DFT results

When a neutral nickel vacancy in ZrNi₄Ga in F4̄3m, No. 216 (pure-element reservoirs, 24-atom supercell) is calculated with r2SCAN meta-GGA, the defect formation energy is 1.37 eV. We ran PET-OMat-S (machine-learned potential) on neutral antisite gallium on the aluminum sublattice (site 2 of 2) in Ga₂Al₂AsSb₃ in P3m1, No. 156 (pure-element reservoirs, 32-atom supercell) and found that its defect formation energy is 0.01 eV.